{"compound": "MnPdAl2", "space_group": "P4/mmm", "system": "(110) surface, 8.0 Å film", "method": "PBEsol", "mean distance to the nearest neighbour [Å]": 2.569, "distance between the film's outermost nuclei [Å]": 6.201, "shortest distance between two atoms [Å]": 2.496}
{"compound": "CaPtAl2", "space_group": "R3m", "system": "(11-20) slab, 8.6 Å film", "method": "PBEsol", "work function [eV]": 3.88}
{"compound": "La4Rh", "space_group": "I4_1/amd", "system": "strontium replacing lanthanum, 1 in 24", "method": "rev-vdW-DF2", "remark": "doubtful: it includes the strain energy of another functional's geometry", "substitution energy [eV]": 0.40}
{"compound": "Fe5Ni", "system": "(010) film, about 15 Å thick ({110} on the underlying cubic axes)", "method": "HSE06", "remark": "not the ground state", "computed band gap [eV]": 0.00}
{"compound": "Mg3Sc6O", "space_group": "R-3m", "system": "neutral antisite magnesium on the scandium sublattice (site 1 of 2), 40-atom cell", "method": "HSE06", "density of states within about 0.4 eV of the Fermi level [states/eV per atom]": 0.895}
{"compound": "ordered Zr2CTe0.5Se0.5", "space_group": "P-6m2", "method": "r2SCAN", "density of states within about 0.4 eV of the Fermi level [states/eV per atom]": 0.239}
{"compound": "AgCu", "space_group": "R-3m", "system": "(11-20) slab, 4.1 Å film", "method": "EAM (force field)", "surface energy [J/m²]": 1.19}
{"compound": "MgHg2STe2", "space_group": "Cm", "system": "Se substituting for Te (next to 3 Hg and 1 Mg), 1 in 12", "method": "PBEsol", "substitution energy [eV]": -0.27}
{"compound": "VW2B2", "space_group": "P4/mbm", "system": "Sn substituting for V, 1 in 6", "method": "HISS", "density of states within about 0.4 eV of the Fermi level [states/eV per atom]": 0.285}
{"compound": "NbTi5Si6", "space_group": "Immm", "system": "neutral Si vacancy (site 1 of 3), 24-atom cell", "method": "PBEsol", "density of states within about 0.4 eV of the Fermi level [states/eV per atom]": 0.673}
{"compound": "Y6RuSb2", "space_group": "P-62m", "system": "(10-10) slab, 21.1 Å film", "method": "HSE06", "density of states within about 0.2 eV of the Fermi level [states/eV per atom]": 0.668}
{"compound": "KGaPo2", "space_group": "I4/mcm", "system": "germanium replacing gallium, 1 in 8", "method": "HSE06", "remark": "doubtful", "computed widest gap near the Fermi level [eV]": 0.265, "net spin moment of the cell [μB]": 1}
{"compound": "CaGa2Sn", "space_group": "Pnma", "system": "magnesium replacing tin, 1 in 8", "method": "vdW-DF2", "density of states within about 0.4 eV of the Fermi level [states/eV per atom]": 0.291}
{"compound": "YScSe2", "space_group": "R-3m", "system": "chlorine replacing selenium, 1 in 14", "method": "OFR2", "density of states within about 0.4 eV of the Fermi level [states/eV per atom]": 0.580}
{"compound": "Zr2Sn3S5Se5", "space_group": "P1", "system": "phosphorus replacing sulfur (site 1 of 5), 1 in 10", "method": "PET-MAD-S 1.6+D3(BJ) (machine-learned potential)", "substitution energy [eV]": 2.21}
{"compound": "Cs4IrS4", "space_group": "C2/m", "method": "HSEsol", "remark": "not the ground state", "computed band gap [eV]": 0.84}
{"compound": "In2GaAs3", "space_group": "Cmc2_1", "system": "(100) slab, 12.3 Å film", "method": "PBEsol", "computed band gap [eV]": 0.79}
{"compound": "SnBiSe3", "space_group": "P21/m", "system": "(010) surface, 8.1 Å film", "method": "r2SCAN", "ionization energy [eV]": 5.17}
{"compound": "Pd2Au4In3", "system": "(001)-oriented film, about 8 Å thick (on the ordered crystal's own axes), with Sn for the outermost In", "method": "WC", "work function [eV]": 4.61}
{"compound": "La6Pd9Au3SiSb11", "space_group": "C222", "method": "r2SCAN", "density of states within about 0.4 eV of the Fermi level [states/eV per atom]": 0.356}
{"compound": "Ti4WAl2C3", "space_group": "R3m", "system": "neutral antisite aluminum on the tungsten sublattice, 40-atom cell, from the pure elements", "method": "PET-MAD-S 1.6 (machine-learned potential)", "formation energy [eV]": 0.65}
{"compound": "NiFe2Se4", "space_group": "C2/m", "system": "(110) surface, 9.9 Å film", "method": "BEEF-vdW", "remark": "doubtful: it includes the strain energy of another functional's geometry", "surface energy [J/m²]": 0.39}
{"compound": "Ga6NP2As3", "space_group": "C2", "system": "neutral hydrogen at an interstitial site, 36-atom cell, from the pure elements", "method": "r2SCAN", "formation energy [eV]": 0.83}
{"compound": "SrHfPt", "space_group": "P4/nmm", "system": "(100) surface, 7.0 Å film", "method": "HSE06", "density of states within about 0.2 eV of the Fermi level [states/eV per atom]": 0.599}